When ordered Zr$_{0.5}$Ti$_{0.5}$Nb$_2$Cd in No. 115 (periodic 1/1 multilayer) is calculated with HISS, the density of states within about 0.4 eV of the Fermi level is 0.821 states/eV per atom. When EuFCl in No. 129 is calculated with HSE06, the net moment is 2.33 μB per atom. We ran r2SCAN on FeNiPd3Au in Pmmm (1 + 1 superlattice) (remark: doubtful: it includes the strain energy of another functional's geometry) and found that its energy of formation is -0.08 eV per atom. We ran SCAN on V2CrAl in P42/mmc and found that its density of states within about 0.4 eV of the Fermi level is 1.162 states/eV per atom. When Mo$_2$NbZrSiGe in No. 6 (periodic 1/1 multilayer) is calculated with HISS, the density of states within about 0.4 eV of the Fermi level is 0.424 states/eV per atom. Experimentally, Cu2GeS3 (Cc) has a formation enthalpy of -226 kJ/mol (298 K, EMF). When Cu$_2$GeS$_3$ in No. 44 is calculated with PBEsol, the energy of formation is -0.37 eV per atom. We ran SevenNet-l3i5 (machine-learned potential) on InNb$_2$Ta in No. 10 (periodic 1/1 multilayer) and found that its volume is 19.5 Å³ per atom. We ran r2SCAN+rVV10 on TlPbSeBr in No. 160 and found that its volume is 32.4 Å³ per atom.